DFT results

DFT (r2SCAN) run on Ca2LaNbO6 in C2/m, no. 12 finished: wavenumber of the lowest-lying optical phonon at the Brillouin zone centre (negative if imaginary) = -56.22 1/cm, mean electronic dielectric constant ε∞ = 4.324, directionally averaged long-wavelength refractive index = 2.079
hybrid DFT (HSE06) run on TiMo in I4/mmm, no. 139, keeping the TiNb lattice finished: near-Fermi-level density of states (DOS, window half-width ≈ 0.2 eV) = 1.022 states/eV per atom
HSE12 run on VFeF6 in R-3, no. 148, -2% (0001) biaxial strain finished: net magnetization = 0.38 μB/atom
DFT-PBEsol run on ScInN2 in R-3m finished: E_form = -0.95 eV atom⁻¹
DFT (r2SCAN) run on GaAlSTeSe in P1, no. 1 finished: harmonic average of the effective mass of holes over crystal directions = 0.543 mₑ, highest phonon frequency at q = 0 for the cell used in the calculation = 469.4 1/cm, GaAlSSe2–GaAlSTe2 mixing energy (Cc endmembers as reference) = 10.09 meV atom⁻¹
MACE-MPA-0 (machine-learned potential) run on Hf3TiCN3 in P4/mmm, no. 123 finished: cell volume per atom = 11.4 Å3/atom
DFT-PBEsol run on FrNa2AsS4 in I-42m, no. 121, (100) in-plane biaxial strain of +2.25%, no out-of-plane cell relaxation finished: wavenumber of the lowest-lying optical phonon at the Brillouin zone centre (negative if imaginary) = 43.09 1/cm, mean electronic dielectric constant ε∞ = 3.871, directionally averaged long-wavelength refractive index = 1.968
DFT-PBEsol run on LaYPt2 in Amm2, no. 38, +0.8% (001) biaxial strain finished: wavenumber of the lowest-lying optical phonon at the Brillouin zone centre (negative if imaginary) = 65.78 1/cm
rVV10 run on Mo3SnS7Te in P3m1, +1% uniaxial strain along [1-100], other dimensions held finished: wavenumber of the lowest-lying optical phonon at the Brillouin zone centre (negative if imaginary) = 12.39 1/cm
r2SCAN+rVV10 run on Cu3Rh in Immm, no. 71 finished: cell volume per atom = 12.0 Å3/atom
DFT-PBEsol run on HgMn3S2Te2 in R3m, no. 160 (remark: not the ground state) finished: near-Fermi-level density of states (DOS, window half-width ≈ 0.2 eV) = 0.467 states/eV per atom, spin polarisation in the vicinity of the Fermi level = -47.21 %, maximum atom-resolved spin moment = 4.282 μ_B
DFT (LDA) run on palladium ditelluride in P-3m1, no. 164 finished: near-Fermi-level density of states (DOS, window half-width ≈ 0.4 eV) = 0.482 states/eV per atom